Simulation summary

PbSi<sub>5</sub>C<sub>3</sub>Ge<sub>3</sub> (space group P3m1, no. 156), under 8 GPa
functional: rev-vdW-DF2
dilatation ΔV/V: -8.404 %